According to r2SCAN meta-GGA, Ta5Ru4Rh (P4/mmm) has a ρλ product along the least favorable axis of 12.1 ×10⁻¹⁶ Ω m². According to r2SCAN+rVV10, ScY3Ba3Se8 (R-3m) has a minimum Sc–Se interatomic distance of 2.80 Å, a minimum Y–Se interatomic distance of 2.87 Å and a minimum Ba–Se interatomic distance of 3.21 Å. According to r2SCAN+rVV10, C18H14O4S3 (P2_1) has a mean atomic volume of 10.3 Å³ per atom. At the r2SCAN+rVV10 level, PrSrCsBr6 (P-31c) shows a formation energy of -2.19 eV per atom. At the r2SCAN meta-GGA level, CaC2-type BaO2 shows a band gap pressure coefficient of -0.8 meV/GPa, a calculated hydrostatic deformation potential of the gap (dE_g/dlnV) of 0.06 eV, a calculated slope of the minimum direct gap vs. ln(V/V_0) of 0.06 eV and an inverse volume compressibility of 77.1 GPa. Experiment gives it a bulk modulus of 105 GPa. According to r2SCAN+rVV10 shifted to the HSE06 gap, CdCuTl2Br6 (I4/m) has a static index of refraction (electronic only) of 2.29, an optical dielectric constant of 5.23, a refractive index at a wavelength of 589 nm of 2.28, a long-wavelength Δn of 0.206, a Δn at 589 nm of 0.395 and a photon energy at which the direct absorption coefficient reaches 1 μm⁻¹ of 1.78 eV. At the r2SCAN+rVV10 level, Th2PbK2Te6 (C2/m) shows a formation energy of -1.27 eV per atom. At the r2SCAN meta-GGA level, RuCo4Zr5 (P4/mmm) shows an avg. Im ε_inter for λ from 800 to 2500 nm of 22. At the r2SCAN meta-GGA level, WMgPb2O6 (Fm-3m) shows an average Bader charge of Pb of 1.47 e, an average Bader charge of Mg of 1.77 e, an average Bader charge of W of 3.13 e and an average Bader charge of O of -1.30 e. According to r2SCAN meta-GGA, Ga3AgPd4Ba2 (P-4m2) has an elastic tensor component C11 of 101 GPa, an elastic tensor component C12 of 54.8 GPa, an elastic tensor component C13 of 69.6 GPa, an elastic tensor component C33 of 105 GPa, an elastic tensor component C44 of 22.2 GPa and an elastic tensor component C66 of 9.7 GPa. At the r2SCAN meta-GGA level, In3AgLa2 (P3m1) shows a calculated bandgap of 0.00 eV. According to r2SCAN+rVV10, C18H14ClF3O2 (P2_1) has an average volume of carbon atoms by Bader partitioning of 9.5 Å³, an average volume of hydrogen atoms by Bader partitioning of 6.7 Å³, an average volume of oxygen atoms by Bader partitioning of 16.0 Å³, an average volume of chlorine atoms by Bader partitioning of 30.7 Å³ and an average volume of fluorine atoms by Bader partitioning of 15.0 Å³. At the r2SCAN+rVV10 level, RuZnTlCl6 (P312) shows a Tl 6s orbital occupancy per atom of 2.0, a Tl 6s-band center vs. VBM (occupied states) of -3.92 eV, a Tl 6p orbital occupancy per atom of 0.7, a Zn 3d orbital occupancy per atom of 10, a Zn 3d-band center vs. VBM (occupied states) of -6.42 eV and a Ru 4d orbital occupancy per atom of 6.6. At the r2SCAN meta-GGA level, Zn3IrBa (Pm-3m) (remark: metallic, and in good metals electrons carry most of the heat) shows a B/G of 2.80, a compressional wave velocity of 3.86 km/s, a shear wave velocity of 1.90 km/s, an average elastic wave velocity v_m of 2.13 km/s, a Debye characteristic temperature of 223 K and a minimum lattice thermal conductivity κ_min of 0.53 W m⁻¹ K⁻¹. At the r2SCAN meta-GGA level, Sr2Mg4Ag3Zn (P-4m2) shows a bare conduction-electron plasma energy E_p of 5.00 eV, a minimum principal-axis bare plasma energy ħω_p,min of 4.16 eV, a first (lowest) plasmon energy of 8.59 eV, a localised surface plasmon Q factor (−ε_1/ε_2) for 633 nm light of 2.4, an α_s (opaque sample) of 18 % and a VLT (10 nm film) of 44 %. According to r2SCAN meta-GGA, PdZr3O (Cmcm) has an interband contribution to ε_2 at 3 eV of 10 and an interband contribution to ε_2 at 5 eV of 8.4.